Fr₄AuCl₃ (No. 65), neutral point defect Frᵢ, 32-atom cell
functional: r2SCAN
remark: doubtful
net spin moment of the cell: 0.500 μB
largest spin moment on one atom: 0.032 μB

CsK₂Br₃ (No. 71), neutral point defect V_Br (site 2 of 2), 30-atom cell
functional: SOGGA11
remark: doubtful: the moment doesn't fit the electron count, so bands are partly filled on this k-mesh
net spin moment of the cell: 0.748 μB
largest spin moment on one atom: 0.010 μB

In₇AlP₇As (No. 6), neutral point defect V_P (site 3 of 7), 32-atom cell
functional: r2SCAN
remark: doubtful
net spin moment of the cell: 0.444 μB
largest spin moment on one atom: 0.049 μB

BaTa₂O₆ (No. 162), point defect Ru_Ta, 25% Ru
functional: r2SCAN
net spin moment of the cell: 3 μB
largest spin moment on one atom: 2.103 μB

CsB3H3 (Fm-3m), neutral B vacancy, 28-atom cell
functional: LDA
net spin moment of the cell: 1 μB
largest spin moment on one atom: 0.161 μB

GeS₂ (No. 43), point defect Mg_Ge (site 1 of 2), 1 in 12
functional: LDA
net spin moment of the cell: 2.005 μB
largest spin moment on one atom: 0.263 μB

γ-Ni₂SiO₄, point defect S_O, 1 in 16
functional: r2SCAN
net spin moment of the cell: 16 μB
largest spin moment on one atom: 1.697 μB

CuMnTe2 (P-4m2), Cd substituting for Mn, 25% Cd
functional: LDA
remark: doubtful: the smearing may have much effect on the result
net spin moment of the cell: 11.28 μB

SnZnSSe, point defect Br_Se in a sheet, 11.1% Br
functional: HSE06
remark: doubtful
net spin moment of the cell: 1 μB

InAl₂P₃ (No. 156), point defect Ge_Al (site 4 of 4), 1 in 16
functional: PBEsol
remark: doubtful: the moment doesn't fit the electron count, so bands are partly filled on this k-mesh
net spin moment of the cell: 0.556 μB
largest spin moment on one atom: 0.077 μB

VTe₂ (No. 187), neutral point defect Vac_Te (site 1 of 4), 36-atom cell
functional: HSE06+D3(BJ)
net spin moment of the cell: 15.06 μB
largest spin moment on one atom: 2.116 μB

Ga3AlP4 (P-1), neutral Al vacancy, 32-atom cell
functional: PBEsol
remark: doubtful: the moment doesn't fit the electron count, so bands are partly filled on this k-mesh
net spin moment of the cell: 0.556 μB
largest spin moment on one atom: 0.080 μB